First-principles data

According to DFT (r2SCAN), a defect pair of silicon on the nitrogen site and a nitrogen vacancy defect in beta-silicon nitride (charge 0, on the N site with 3 Si at 1.73 Å and the N site with 3 Si at 1.73 to 1.74 Å) (remark: such values missed their lab check) has an initial-state contribution to the N 1s XPS binding-energy shift from the pristine crystal, averaged over 2 atoms 2.7 Å from the defect centre of -0.04 eV, an initial-state contribution to the N 1s XPS binding-energy shift from the pristine crystal, averaged over 2 atoms 2.9 Å from the defect centre of -0.15 eV, an initial-state contribution to the N 1s XPS binding-energy shift from the pristine crystal, averaged over 2 atoms 3.0 Å from the defect centre of 0.44 eV, a N 1s E_B(defective) − E_B(pristine) in the initial-state picture for an atom 3.2 Å from the defect centre of 0.51 eV, a nitrogen 1s initial-state core-level shift (CLS) in binding energy with respect to the pristine crystal, for the one atom with the lower value among 2 inequivalent types 3.8 Å from the center of the defect of -0.06 eV and a nitrogen 1s initial-state chemical shift in binding energy, referenced to the perfect lattice and averaged over the 2 atoms in the higher-valued of 2 distinct sets lying 3.8 Å from the centre of the defect of 0.08 eV.

At the DFT (r2SCAN) level, an arsenic-on-gallium substitution in wurtzite gallium nitride (charge +2) (remark: such values missed their lab check) shows an initial-state contribution to the N 1s XPS binding-energy shift from the pristine crystal, averaged over 4 atoms 1.8 Å from the defect centre of 1.94 eV.

At the DFT (r2SCAN) level, a selenium-on-nitrogen substitution in wurtzite aluminum nitride (P6₃mc, no. 186) (charge +1) (remark: such values missed their lab check) shows an initial-state contribution to the N 1s XPS binding-energy shift from the pristine crystal, averaged over 3 atoms 3.1 Å from the defect centre of 0.38 eV, a mean N 1s BE shift vs. defect-free bulk in the initial-state approximation (6 atoms 3.2 Å from the defect centre, lower-valued of 2 groups at this distance) of 0.50 eV, a nitrogen 1s initial-state chemical shift in binding energy, referenced to the perfect lattice and averaged over the 2 atoms in the higher-valued of 2 distinct sets lying 3.2 Å from the centre of the defect of 0.56 eV and a N 1s E_B(defective) − E_B(pristine) in the initial-state picture for an atom 4.8 Å from the defect centre of 0.83 eV.